{"formula": "clean 2×1-reconstructed Si(001) surface", "case": "band of the symmetric Sn-H stretch of SnH2 bonded to Ge (one mode per cell) at the reacting site after the step SnH4(g) → SnH3* + H* (at neighbouring atoms of two dimers in one row (bare Si and bare Ge)), supercell cross-section 2.4 nm²", "xc": "rev-vdW-DF2", "remark": "the product may have lower forms", "harmonic wavenumber [cm-1]": 1779}
{"formula": "atomic H adsorbed on Al/Rh-terminated RhAl(110) precovered with 3.0 AlCl per nm²", "case": "1.01 nm² cell", "xc": "r2SCAN+rVV10//rev-vdW-DF2", "remark": "the same calculation in rev-vdW-DF2 missed its lab check on clean surfaces; the search may have missed a lower arrangement of the layer", "formation energy (against H2(g)) [eV]": -0.56, "change in adsorption energy from the clean surface (positive if weaker) [eV]": 0.04}
{"formula": "wurtzite Al0.67Sc0.33N with 4.17% Ca and 4.17% Hf on the cation sublattice", "case": "relaxed lattice parameters and positions (zero stress), one Al28Sc16Hf2Ca2N48 SQS, no configurational averaging", "xc": "PBEsol", "longitudinal sound speed along c at open circuit [km/s]": 7.75}
{"formula": "bare zinc-blende ZnS(110)", "case": "O atom (bonded to C, and to Zn of the surface) of intact adsorbed acetic acid, adsorbate coverage of 0.82 per nm²", "xc": "r2SCAN ΔSCF on r2SCAN+rVV10 geometries", "remark": "its lab check passed, but had no case like this", "core-level O 1s binding energy (from the vacuum level of the adsorbate-free surface, calibrated to one measured line) [eV]": 538.08}